Relaxed structures from a DFT study of AlH2(N(CH3)2) adsorbed on Al/Ru-terminated RuAl(110)

They can include metastable forms and reference structures, such as a clean host or a free molecule. Learned potentials proposed many of the starting structures, and made any amorphous part.

A slab (Al33C2H8NRu32), relaxed in rev-vdW-DF2 with the first 32 atoms held:
76
Lattice="10.3674 0 0 -3.4558 9.7744 0 0 0 25" pbc="T T F"
Ru 0.864 1.222 6
Al 3.456 1.222 6
Ru 6.048 1.222 6
Al 8.639 1.222 6
Al 0 3.665 6
Ru 2.592 3.665 6
Al 5.184 3.665 6
Ru 7.776 3.665 6
Ru -0.864 6.109 6
Al 1.728 6.109 6
Ru 4.32 6.109 6
Al 6.912 6.109 6
Al -1.728 8.553 6
Ru 0.864 8.553 6
Al 3.456 8.553 6
Ru 6.048 8.553 6
Al 0 0 8.116
Ru 2.592 0 8.116
Al 5.184 0 8.116
Ru 7.776 0 8.116
Ru -0.864 2.444 8.116
Al 1.728 2.444 8.116
Ru 4.32 2.444 8.116
Al 6.912 2.444 8.116
Al -1.728 4.887 8.116
Ru 0.864 4.887 8.116
Al 3.456 4.887 8.116
Ru 6.048 4.887 8.116
Ru -2.592 7.331 8.116
Al 0 7.331 8.116
Ru 2.592 7.331 8.116
Al 5.184 7.331 8.116
Ru 0.867 1.221 10.212
Al 3.455 1.222 10.22
Ru 6.044 1.223 10.211
Al 8.639 1.222 10.214
Al -0.001 3.666 10.2
Ru 2.593 3.663 10.212
Al 5.18 3.661 10.208
Ru 7.767 3.669 10.218
Ru -0.87 6.116 10.218
Al 1.728 6.109 10.214
Ru 4.325 6.103 10.218
Al 6.911 6.109 10.242
Ru 6.055 8.55 10.218
Al -1.725 8.557 10.208
Ru 0.862 8.556 10.212
Al 3.456 8.553 10.199
Al 5.159 0.018 12.342
Al 1.751 2.427 12.343
Ru -0.838 2.454 12.291
Ru 4.323 2.45 12.296
Ru 0.863 4.859 12.291
Al 8.627 4.896 12.306
Al 5.194 7.323 12.305
Ru 2.591 7.36 12.291
Ru -0.869 9.769 12.296
Ru 4.292 9.765 12.291
Al 10.34 0.009 12.353
Al 6.938 2.435 12.353
Ru 6.006 4.83 12.424
Al 3.438 4.91 12.353
Al 0.016 7.309 12.353
Ru -2.552 7.388 12.425
H 5.778 4.508 14.044
H -2.324 7.71 14.045
Al 6.908 6.112 14.315
N 6.895 6.119 16.102
H 5.676 4.402 16.281
H -2.259 7.84 16.284
C 6.192 5.139 16.913
C 7.584 7.107 16.914
H 6.889 4.591 17.575
H 5.434 5.623 17.559
H -2.034 6.632 17.577
H 6.876 7.661 17.561

A slab (Al33C2H8NRu32), relaxed in rev-vdW-DF2 with the first 32 atoms held:
76
Lattice="10.3674 0 0 -3.4558 9.7744 0 0 0 25" pbc="T T F"
Ru 0.864 1.222 6
Al 3.456 1.222 6
Ru 6.048 1.222 6
Al 8.639 1.222 6
Al 0 3.665 6
Ru 2.592 3.665 6
Al 5.184 3.665 6
Ru 7.776 3.665 6
Ru -0.864 6.109 6
Al 1.728 6.109 6
Ru 4.32 6.109 6
Al 6.912 6.109 6
Al -1.728 8.553 6
Ru 0.864 8.553 6
Al 3.456 8.553 6
Ru 6.048 8.553 6
Al 0 0 8.116
Ru 2.592 0 8.116
Al 5.184 0 8.116
Ru 7.776 0 8.116
Ru -0.864 2.444 8.116
Al 1.728 2.444 8.116
Ru 4.32 2.444 8.116
Al 6.912 2.444 8.116
Al -1.728 4.887 8.116
Ru 0.864 4.887 8.116
Al 3.456 4.887 8.116
Ru 6.048 4.887 8.116
Ru -2.592 7.331 8.116
Al 0 7.331 8.116
Ru 2.592 7.331 8.116
Al 5.184 7.331 8.116
Ru 0.856 1.225 10.218
Al 3.455 1.222 10.199
Ru 6.049 1.219 10.212
Al 8.636 1.218 10.208
Al 0 3.666 10.242
Ru 2.586 3.672 10.218
Al 5.183 3.666 10.214
Ru 7.781 3.659 10.218
Ru -0.856 6.106 10.218
Al 1.731 6.114 10.208
Ru 4.318 6.112 10.212
Al 6.912 6.109 10.199
Al -1.728 8.553 10.214
Ru 0.867 8.552 10.212
Al 3.456 8.553 10.22
Ru 6.044 8.554 10.212
Ru 2.618 0.01 12.291
Ru 7.779 0.006 12.296
Ru 4.319 2.415 12.291
Al 1.715 2.453 12.307
Al -1.718 4.88 12.303
Ru 6.047 4.916 12.291
Ru 2.587 7.325 12.296
Al 5.159 7.348 12.343
Ru 7.748 7.322 12.291
Al 1.752 9.757 12.342
Ru 9.463 2.387 12.425
Al 6.894 2.466 12.353
Ru 0.904 4.945 12.424
Al 3.472 4.865 12.353
Al -0.027 7.34 12.353
Al -3.429 9.767 12.353
H 9.247 2.057 14.045
H 1.143 5.258 14.045
Al -0.016 3.677 14.315
N -0.056 3.705 16.101
H 9.093 1.988 16.281
H 1.15 5.432 16.281
C -0.773 2.736 16.912
C 0.615 4.707 16.912
H 8.823 3.227 17.536
H -0.108 5.268 17.536
H -0.088 2.199 17.597
H 1.352 4.244 17.597

A slab (Al33C2H8NRu32), relaxed in rev-vdW-DF2 with the first 32 atoms held:
76
Lattice="10.3674 0 0 -3.4558 9.7744 0 0 0 25" pbc="T T F"
Ru 0.864 1.222 6
Al 3.456 1.222 6
Ru 6.048 1.222 6
Al 8.639 1.222 6
Al 0 3.665 6
Ru 2.592 3.665 6
Al 5.184 3.665 6
Ru 7.776 3.665 6
Ru -0.864 6.109 6
Al 1.728 6.109 6
Ru 4.32 6.109 6
Al 6.912 6.109 6
Al -1.728 8.553 6
Ru 0.864 8.553 6
Al 3.456 8.553 6
Ru 6.048 8.553 6
Al 0 0 8.116
Ru 2.592 0 8.116
Al 5.184 0 8.116
Ru 7.776 0 8.116
Ru -0.864 2.444 8.116
Al 1.728 2.444 8.116
Ru 4.32 2.444 8.116
Al 6.912 2.444 8.116
Al -1.728 4.887 8.116
Ru 0.864 4.887 8.116
Al 3.456 4.887 8.116
Ru 6.048 4.887 8.116
Ru -2.592 7.331 8.116
Al 0 7.331 8.116
Ru 2.592 7.331 8.116
Al 5.184 7.331 8.116
Ru 0.881 1.219 10.216
Al 3.457 1.227 10.222
Ru 6.048 1.221 10.215
Al 8.641 1.227 10.206
Al -0.006 3.66 10.212
Ru 2.589 3.667 10.209
Al 5.174 3.653 10.213
Ru 7.761 3.673 10.209
Ru -0.868 6.111 10.21
Al 1.732 6.114 10.198
Ru 4.33 6.099 10.209
Al 6.925 6.136 10.227
Al 3.452 8.55 10.214
Ru 6.047 8.545 10.204
Ru 0.855 8.56 10.206
Al -1.744 8.54 10.281
Ru 7.761 0.018 12.296
Al 1.719 2.449 12.348
Ru 4.328 2.442 12.313
Al 6.899 2.455 12.348
Ru 9.481 2.451 12.298
Al -1.705 4.881 12.315
Ru 0.892 4.899 12.281
Al 3.482 4.867 12.338
Ru 6.06 4.894 12.278
Ru 2.588 7.301 12.293
Al 5.169 7.349 12.315
Al -0.02 7.359 12.281
Al 6.894 9.77 12.252
Ru 2.619 0.04 12.446
Al 1.727 9.748 12.35
Ru 7.74 7.285 12.521
H 3.083 0.088 14.078
Al -2.034 9.055 14.478
N -2.299 7.177 14.731
H -0.233 6.642 14.832
H -1.361 5.294 15.123
H 6.511 5.808 15.225
H 6.02 7.524 15.205
C -1.199 6.377 15.291
C 6.835 6.836 15.47
H 0.77 0.048 15.718
H -1.123 6.544 16.382
H 7.009 6.904 16.56

A slab (Al33C2H8NRu32), relaxed in rev-vdW-DF2 with the first 32 atoms held:
76
Lattice="10.3674 0 0 -3.4558 9.7744 0 0 0 25" pbc="T T F"
Ru 0.864 1.222 6
Al 3.456 1.222 6
Ru 6.048 1.222 6
Al 8.639 1.222 6
Al 0 3.665 6
Ru 2.592 3.665 6
Al 5.184 3.665 6
Ru 7.776 3.665 6
Ru -0.864 6.109 6
Al 1.728 6.109 6
Ru 4.32 6.109 6
Al 6.912 6.109 6
Al -1.728 8.553 6
Ru 0.864 8.553 6
Al 3.456 8.553 6
Ru 6.048 8.553 6
Al 0 0 8.116
Ru 2.592 0 8.116
Al 5.184 0 8.116
Ru 7.776 0 8.116
Ru -0.864 2.444 8.116
Al 1.728 2.444 8.116
Ru 4.32 2.444 8.116
Al 6.912 2.444 8.116
Al -1.728 4.887 8.116
Ru 0.864 4.887 8.116
Al 3.456 4.887 8.116
Ru 6.048 4.887 8.116
Ru -2.592 7.331 8.116
Al 0 7.331 8.116
Ru 2.592 7.331 8.116
Al 5.184 7.331 8.116
Ru 0.87 1.22 10.225
Ru 6.049 1.243 10.19
Al 8.639 1.215 10.226
Al 0 3.665 10.195
Ru 2.596 3.661 10.225
Al 5.181 3.673 10.211
Ru 7.775 3.671 10.21
Ru -0.87 6.107 10.21
Al 1.734 6.112 10.226
Ru 4.319 6.11 10.219
Al 6.907 6.112 10.217
Ru 0.845 8.544 10.19
Al -1.736 8.553 10.211
Al 3.458 8.551 10.222
Ru 6.046 8.553 10.219
Al 3.453 1.224 10.261
Al 1.753 9.756 12.17
Al 1.757 2.423 12.333
Al 6.929 2.424 12.323
Ru -0.852 2.478 12.287
Ru 0.835 4.864 12.287
Ru 6.049 4.881 12.295
Al 8.616 4.904 12.343
Ru -2.586 7.332 12.295
Al 0.024 7.321 12.323
Ru 2.616 7.326 12.34
Ru 4.332 9.753 12.34
Al 10.354 0.022 12.363
Ru 4.366 2.496 12.437
Al 3.43 4.893 12.363
Al 5.203 7.317 12.352
Ru -0.898 9.714 12.437
H 4.494 2.681 14.142
H -1.03 9.534 14.142
Al 3.874 0.927 14.244
H 7.062 0.266 14.438
H 2.099 7.912 14.44
N 5.111 0.05 15.3
C 6.453 0.557 15.379
H 6.479 1.653 15.428
H 0.593 8.004 15.423
C 1.62 8.391 15.378
H 7.012 0.131 16.229
H 2.203 8.003 16.231

A slab (Al33C2H8NRu32), relaxed in rev-vdW-DF2 with the first 32 atoms held:
76
Lattice="10.3674 0 0 -3.4558 9.7744 0 0 0 25" pbc="T T F"
Ru 0.864 1.222 6
Al 3.456 1.222 6
Ru 6.048 1.222 6
Al 8.639 1.222 6
Al 0 3.665 6
Ru 2.592 3.665 6
Al 5.184 3.665 6
Ru 7.776 3.665 6
Ru -0.864 6.109 6
Al 1.728 6.109 6
Ru 4.32 6.109 6
Al 6.912 6.109 6
Al -1.728 8.553 6
Ru 0.864 8.553 6
Al 3.456 8.553 6
Ru 6.048 8.553 6
Al 0 0 8.116
Ru 2.592 0 8.116
Al 5.184 0 8.116
Ru 7.776 0 8.116
Ru -0.864 2.444 8.116
Al 1.728 2.444 8.116
Ru 4.32 2.444 8.116
Al 6.912 2.444 8.116
Al -1.728 4.887 8.116
Ru 0.864 4.887 8.116
Al 3.456 4.887 8.116
Ru 6.048 4.887 8.116
Ru -2.592 7.331 8.116
Al 0 7.331 8.116
Ru 2.592 7.331 8.116
Al 5.184 7.331 8.116
Ru 0.865 1.219 10.211
Al 3.452 1.218 10.208
Ru 6.04 1.226 10.219
Al 8.639 1.222 10.199
Al -0.001 3.666 10.214
Ru 2.597 3.658 10.218
Al 5.183 3.666 10.243
Ru 7.769 3.672 10.219
Ru -0.866 6.112 10.212
Al 1.728 6.109 10.2
Ru 4.328 6.107 10.217
Al 6.914 6.114 10.208
Al -1.728 8.553 10.22
Ru 0.861 8.554 10.212
Al 3.455 8.553 10.214
Ru 6.051 8.552 10.211
Ru 2.595 0.006 12.296
Ru 7.802 0.011 12.291
Ru 9.501 2.415 12.291
Al 6.897 2.454 12.309
Ru 0.862 4.916 12.291
Al 3.464 4.881 12.301
Al -0.025 7.349 12.343
Ru 2.564 7.323 12.291
Ru 7.771 7.325 12.296
Al -3.432 9.758 12.342
Ru 4.279 2.387 12.425
Al 1.71 2.466 12.353
Al -1.712 4.865 12.354
Ru 6.087 4.945 12.425
Al 5.156 7.341 12.352
Al 1.754 9.767 12.354
H 4.077 2.051 14.046
H 6.337 5.25 14.045
Al 5.148 3.692 14.315
N 5.056 3.759 16.098
H 3.837 2.042 16.28
H 6.243 5.498 16.274
C 4.312 2.809 16.909
C 5.69 4.787 16.905
H 3.517 3.314 17.49
H 4.941 5.36 17.486
H 4.973 2.294 17.632
H 6.403 4.349 17.63
